The (11-20) surface of magnesium oxide (MgO) [P63mc] (8.1 Å thick film) was studied in vdW-DF, where its ionization potential equals 5.40 eV. Experiment gives MgO (Fm-3m) an ionisation energy of 9.1 eV (UPS).

The (010) surface of MgCd2Hg2Te5 [Imm2] (4.6 Å film) was studied in DFT (PBEsol), where its ionization potential equals 5.29 eV.

Within MS-B86bl, the (11-20) surface of InAl2PSb2 [P3m1] (10.7 Å film) is found to have an ionization potential of 4.78 eV.

A two-dimensional crystal of MnC2O6 [R-3] (number of layers: 4) was studied in r²SCAN+rVV10, where its ionization potential equals 8.08 eV.

A two-dimensional crystal of zinc perrhenate (ZnRe2O8) [P-3m1] (thickness 1 layer) was studied in HSE03, where its ionization potential equals 9.82 eV.

Within r2SCAN meta-GGA, the (11-20) Ge2HfTiO6 surface [R3m] (11.2 Å thick film) is found to have an ionization potential of 4.46 eV.

the (1 0 0) Zn2CdSTe2 surface [I-4m2] (8.4 Å thick film) was studied in r²SCAN+D3(BJ)-ATM, where its ionization potential equals 5.35 eV.

the (1 1 0) ordered Sn0.25Ge0.75 surface [I-42d] (slab thickness 8.3 Å, H-passivated) was studied in HSE06 hybrid DFT, where its ionization potential equals 4.74 eV.

The (11-20) surface of potassium hexafluoroiridate(V) (KIrF6) [R-3m] (7.6 Å thick film) was studied in r2SCAN meta-GGA, where its ionization potential equals 7.42 eV.

Within DFT (PBEsol), the (11-20) AgLuTe2 surface [P-3m1] (10.6 Å thick film) is found to have an ionization potential of 5.03 eV.

Within DFT-LDA, the (10-10) β-strontium cyanamide surface (6.8 Å thick film) is found to have an ionization potential of 5.29 eV.

The (010) surface of MgZnSe2 [Pna21] (8.2 Å film) was studied in optB88-vdW, where its ionization potential equals 6.32 eV.

A two-dimensional crystal of Zr3Hf2S7Se3 [Cm] (thickness 1 layer) was studied in HSE06+D3, where its ionization potential equals 6.54 eV.

Al_Ge in a sheet of germanium selenide (GeSe) (3.7% Al doping) was studied in DFT (PBEsol) (remark: doubtful), where its ionization potential equals 4.71 eV.

the (11-20) Al3GaN2P2 surface [P3m1] (8.7 Å thick film) was studied in DFT (PBEsol), where its ionization potential equals 5.12 eV.

The (010) surface of Al2BAs3 [Imm2] (17.1 Å film) was studied in DFT (PBEsol), where its ionization potential equals 4.62 eV.

Within WC, the (11-20) ZrAl2PbO6 surface [P-3m1] (3.4 Å thick film) is found to have an ionization potential of 5.06 eV.

Within DFT (PBEsol), a (001) film of GeO2 (about 10 Å thick, with Te for the outermost O) is found to have an ionization potential of 5.46 eV.

Within r2SCAN meta-GGA, the (010) surface of InGa2Al2P5 [Cm] (7.8 Å film) is found to have an ionization potential of 5.75 eV.

the (0 1 0) AlGaPSb surface [Cm] (10.2 Å thick film) was studied in r2SCAN meta-GGA, where its ionization potential equals 5.03 eV.

Within WC, the (1 0 0) BeCN2 surface [I-4m2] (8.9 Å thick film) is found to have an ionization potential of 6.08 eV.

Within DFT (PBEsol), the (1 1 0) B2CS surface [I-42d] (10.2 Å thick film) is found to have an ionization potential of 5.16 eV.

the (1 0 0) CuLi5O4 surface [P-1] (6.6 Å thick film) was studied in PBEsol+U+D3(BJ), where its ionization potential equals 4.42 eV.

Within r²SCAN+rVV10, the (0 1 0) surface of nickel tungstate (NiWO4) [P2/c] (5.6 Å thick film) (remark: not the ground state) is found to have an ionization potential of 8.06 eV.